Computed values

GGA-PBEsol predicts that Cd₂Cu₂PAs in P6̄m2, no. 187 has an enthalpy of formation of 0.07 eV per atom.
HSE gives Ba₄Hf₃O₁₀ in I4/mmm, no. 139 (-2% [001] uniaxial strain) a calculated lowest direct bandgap of 5.204 eV, a strain energy per atom of 4.742 meV per atom and an axial stress under uniaxial loading (tensile positive) of -4.953 GPa.